DFT results

| Crystal | Symmetry | Case | Functional | Remark | Result |
|---|---|---|---|---|---|
| cubic BAs | - | Bi_{B} defect, net magnetization 0 μB (q = +2), 1 μB (q = +1) | DD-r²SCAN | - | mass-weighted displacement ΔQ between charge states +2 and +1 0.80 amu^½ Å; maximum displacement of any atom between the q = +2 and q = +1 geometries 0.04 Å |
| HfZrO4 | Pc | W on Hf's site next to interstitial H, net spin 1 μB at charge 0 and 2 μB at charge -1, in a metastable form at charge -1 | DD-r²SCAN | - | mass-weighted displacement ΔQ between charge states 0 and -1 4.70 amu^½ Å; maximum displacement of any atom between the q = 0 and q = -1 geometries 0.61 Å |
| O interstitial near the HfSiO4–Si(001) interface | - | d = 0.5 Å into Si, interface 2, lower Si (001)/HfSiO4, q = +2: bonded to 3 Si, q = -2: bonded to 2 Si | DFT-HSE06 | one site in one model; one charge is only metastable; its rebonding leaves an atom further out short of a bond; this method missed its lab check; includes rebonding | mass-weighted displacement ΔQ between charge states 0 and -2 11.9 amu^½ Å |
| antiferrodistortive SrTiO3 | - | Os_{Ti} defect, net magnetization 0 μB (q = +4), 1 μB (q = +3) | DFT-r2SCAN | depends on the cell's size; may include a distortion of the host itself | mass-weighted displacement ΔQ between charge states +4 and +3 1.58 amu^½ Å; maximum displacement of any atom between the q = +4 and q = +3 geometries 0.06 Å |